crystal & space group & functional & incompressibility [GPa] \\
\hline
tetragonal AgSe2Y & #113 & PET-OMat-S+D3(BJ) (machine-learned potential) & 55 \\